First-principles data

Calculations on an As-for-N substitution (As(N)) in Mn3AuN (Pm-3m, cubic) (1 in every 8 substituted) with vdW-DF-C09 (remark: not the ground state; doubtful: it includes the strain energy of another functional's geometry) yield a substitution energy of 6.16 eV. With PBEsol+D3(BJ), we obtain for the (010) surface of Hg3Zn2Se2Te3 (Cm) (8.7 Å film) an electron affinity of 4.05 eV.